First-principles data

Crystal; Space group; Method; Remark; Result; measured
SrTb2S4; Pnma, No. 62; HSE06; 4f levels left out; calculated minimum direct energy gap 2.67 eV; band gap = 2.88 eV (orthorhombic)
TlDyS2; R-3m, No. 166; r²SCAN+rVV10; 4f levels left out; "calculated minimum direct energy gap 2.80 eV; calculated band gap with SOC 1.60 eV; calculated lowest direct energy gap with spin–orbit effects 2.74 eV"; -
RbSc(SO4)2; P-3m1; HSE06; -; "calculated minimum direct energy gap 6.22 eV; calculated band gap with SOC 6.17 eV"; -
BaSb2S4; P21/c; HSE06; -; "calculated minimum direct energy gap 2.31 eV; calculated band gap with SOC 2.13 eV"; -
KTlReBr6; P-31c, No. 163; HSE06; -; calculated minimum direct energy gap 2.74 eV; -
PbHf(AsO4)2; C2/m, No. 12; HSE06; -; "calculated minimum direct energy gap 5.53 eV; calculated band gap with SOC 5.04 eV; calculated lowest direct energy gap with spin–orbit effects 5.05 eV"; -
C18H18N8NiO2; P-1, No. 2; HSE06; -; calculated minimum direct energy gap 4.50 eV; -
C12H16N2O4S; C2, No. 5; HSE06; -; "calculated minimum direct energy gap 5.03 eV; calculated band gap with SOC 5.03 eV"; -
RbOsCl6; R-3m; HSE06; -; calculated minimum direct energy gap 2.24 eV; -
C17H12O4; P-1, No. 2; HSE06; -; "calculated minimum direct energy gap 3.54 eV; calculated band gap with SOC 3.47 eV"; -
ZnFe4F12; C2/m, No. 12; HSE06; -; calculated minimum direct energy gap 1.61 eV; -
K3Nd2SmSe6; C2/m; HSE06; 4f levels left out; calculated minimum direct energy gap 3.07 eV; -
CsDy2Cu3S5; Cmcm, No. 63; r2SCAN; 4f levels left out; calculated minimum direct energy gap 1.72 eV; -
YAc(CN2)3; R3, No. 146; r2SCAN; -; "calculated minimum direct energy gap 4.35 eV; calculated band gap with SOC 4.16 eV"; -
YMoF6; R-3; r²SCAN+U; -; calculated minimum direct energy gap 5.10 eV; -
SrLaScO4; I4mm, No. 107; r2SCAN; -; calculated minimum direct energy gap 3.79 eV; -
C14H28Al4B2Br14N4; P-1, No. 2; r²SCAN+rVV10; -; calculated minimum direct energy gap 2.92 eV; -
C8H7KO2Se; P21/c, No. 14; HSE06; -; "calculated minimum direct energy gap 3.91 eV; calculated band gap with SOC 3.87 eV"; -
NbS2Br2; C2/m, No. 12; HSE06; -; "calculated minimum direct energy gap 2.35 eV; calculated band gap with SOC 2.34 eV"; -
Ag2CuHF6; Pmn21, No. 31; HSE06; -; calculated minimum direct energy gap 0.56 eV; -
KBiMgF6; P-31c; r2SCAN; -; "calculated minimum direct energy gap 5.26 eV; calculated band gap with SOC 4.42 eV"; -
TlCaF5; C2/c, No. 15; HSE06; -; "calculated minimum direct energy gap 5.32 eV; calculated band gap with SOC 5.30 eV; calculated lowest direct energy gap with spin–orbit effects 5.30 eV"; -
CsHgPd2F8; P-1, No. 2; HSE06; -; calculated minimum direct energy gap 0.79 eV; -
NpO2Br2; I4/mmm, No. 139; HSE06; -; calculated minimum direct energy gap 1.93 eV; -